Computed values

monoclinic HfO$_{2}$, vanadium atom occupying a hafnium lattice site, charge +2, spin 1/2, about C1 symmetry, nucleus: Hf with 7 O at 2.02 to 2.21 Å, 2.19 Å from the atom with the most spin / HSE06 (remark: hardly checked against measurements for such a metal; a lower, rearranged state exists; the isotropic part lacks core polarization) / principal ¹⁷⁷Hf hyperfine value (smallest in size): -14.8 MHz / principal ¹⁷⁷Hf hyperfine value (middle in size): -15.9 MHz / principal ¹⁷⁷Hf hyperfine value (largest in size): -17.3 MHz